With HSE06, we obtain for Zn2MgTe3 (No. 9) a computed VBM–CBM gap of 2.59 eV.
With r²SCAN, we obtain for Al2CoMn (No. 123) a cell volume per atom of 12.4 A^3/atom.
Calculations on the (21-31) surface of Ga5Li (No. 191) with r²SCAN+rVV10 yield a vacuum work function of 4.28 eV.
Calculations on the (001) surface of Re2FeSi (Imm2) with r²SCAN yield a r2SCAN molecular adsorption energy of NH3 of -1.10 eV.
With r²SCAN, we obtain for PdSeO3 (No. 11) an electron density-of-states effective mass of 5.76 m0, a hole density-of-states effective mass of 2.85 m0, a closest approach in energy of the next band to the lowest conduction band in the vicinity of the CBM of 0.00 eV, a lightest principal electron mass of 1.11 m0, a largest principal value of the conduction-band effective mass tensor of 9.19 m0 and a magnitude of the exchange splitting of the conduction band edge of 0.00 eV.
Calculations on CaMnRuGe2 (I-4m2) with r²SCAN yield a surface energy γ of the lowest-energy face in its most stable termination of 0.77 J/m² and a work function of the most stable termination of the lowest-energy surface of 2.48 eV.
With HSE06, as a correction to r²SCAN, we obtain for the (100) surface of Cs2PtAs2 (Cmcm) (atoms: as cut) an ionization potential from the HSE06 hybrid functional of 3.87 eV and a depth of the HSE06 conduction band minimum below the vacuum level of 2.31 eV.
With r²SCAN+rVV10, we obtain for La4SnTe3 (Pm-3m) a computed VBM–CBM gap of 0.00 eV.
With PBEsol, we obtain for ZnSr2S3 (No. 62) a cell volume per atom of 22.8 A^3/atom.
With r²SCAN, we obtain for the (100) surface of TlPdBa (No. 57) a vacuum work function of 1.92 eV.
With HSE06, we obtain for Zn2OTe (I-42d) a computed smallest direct gap of 1.42 eV and a computed Eg (with SOC) of 0.99 eV.
Calculations on K6Ti2O7 (P21/c) with r²SCAN yield a formation enthalpy of -2.42 eV atom⁻¹.
Calculations on the (110) surface of OsSi2 (No. 64) with r²SCAN+rVV10 yield a surface formation energy of 1.95 J/m².
With r²SCANh, we obtain for Bi7Lu8SbO32 (No. 5) a cell volume per atom of 12.4 A^3/atom.
With r²SCAN, we obtain for Ca4N2S (No. 63) a ρ of 2.76 g/cc, an E_hull (compound itself excluded from the hull) of 17 meV/atom and a crystal binding energy relative to isolated atoms of 4.35 eV atom⁻¹.
With r²SCAN, we obtain for the (010) surface of orthorhombic MgGeN2 (No. 33) an electron affinity (semilocal DFT) of 2.59 eV and an ionization potential (semilocal DFT) of 5.93 eV.
With HSE06 with spin-orbit coupling where it matters, over all directions, we obtain for HfY2O5 (No. 63) a CBM effective mass of 0.52 m0.
With r²SCANh, we obtain for LaIn7Al24P32 (P-43m) a computed Eg (with SOC) of 2.44 eV, a ρ of 3.06 g/cc and an E_hull (compound itself excluded from the hull) of 53 meV/atom.
Calculations on petedunnite (ZnCaSi2O6) with HSE06 yield a net spin moment of 0.00 μB/atom.
Calculations on the (110) surface of Heusler YPd2Pb (Fm-3m) with RPBE yield an E_ads(H) from RPBE of -0.30 eV, a RPBE Ead(CO) of -0.97 eV and a RPBE adsorption energy of H relative to that of CO of 0.66 eV.
Calculations on In2Ag13 (No. 2) with RPBE (remark: relaxed again to a volume 8% larger than its try's) yield an E_ads(N) from RPBE of 2.38 eV.
Calculations on the (112) surface of Ca4As2S (No. 122) with r²SCAN+rVV10 (remark: may be polar) yield a surface formation energy of 0.88 J/m².
With r²SCAN, we obtain for the (100) surface of Ni3ZrSi2 (No. 12) a r2SCAN molecular adsorption energy of H2O of -1.16 eV.
Calculations on a neutral O vacancy in Ga4SnO8 (C2/m) with r²SCAN yield a M_tot(with vacancy) − M_tot(pristine) of 0.00 μ_B.